aqueous-phase silicon–nitrogen bond hydrolysis assisted by H3PO4 in silicon nitride modeled as the Si(NH2)F2-NH2 cluster, explicit solvation by 3 further H2O, 1 mol dm⁻³ etchant, by an associative mechanism | ωB97M-V/SMD//B3LYP-D4 (remark: this method missed its lab check) | electronic energy of the third intermediate relative to the separated reactants (adduct) -168.7 kJ/mol | electronic energy of the fourth transition state relative to the separated reactants (H transfer) -162.6 kJ/mol | electronic energy of the fourth intermediate relative to the separated reactants (adduct) -178.8 kJ/mol | electronic energy of the fifth transition state relative to the separated reactants (Si-O breaks) -124.3 kJ/mol | electronic energy of the fifth intermediate relative to the separated reactants (adduct) -133.7 kJ/mol | electronic energy of the sixth transition state relative to the separated reactants (Si-O forms and H transfer) -124.6 kJ/mol